Simulation summary

Cu2InScO4 in P-3m1, (11-20) surface, 4.9 Å film by PBEsol => specific surface energy 1.08 J/m²
TaW in Cmm2, (010) surface, 6.9 Å film by PET-MAD-S 1.6 (machine-learned potential) => specific surface energy 2.99 J/m²
tetragonal GeSiO4 in I41md, no. 109, (110) facet, 4.3 Å film by MACE-MPA-0+D3(BJ) (machine-learned potential) => specific surface energy 1.26 J/m²
GdCuAl3 in I4mm, (100) surface, 4.1 Å film by PBEsol => specific surface energy 1.46 J/m²
tetrataenite (NiFe), (110) facet, 3.5 Å film by PBEsol => specific surface energy 2.68 J/m²
tetragonal ZrTaC2 in P4/mmm, no. 123, (110) facet, 9.2 Å film by LDA (remark: doubtful: it includes the strain energy of another functional's geometry) => specific surface energy 1.79 J/m²
Pb2SSe in R-3m, (11-20) surface, 8.6 Å film by PBEsol (remark: doubtful: it includes the strain energy of another functional's geometry) => specific surface energy 0.37 J/m²
orthorhombic Pb5S3Se2 in Immm, no. 71, (010) facet, 6.1 Å film by PW91 (remark: doubtful: it includes the strain energy of another functional's geometry) => specific surface energy 0.18 J/m²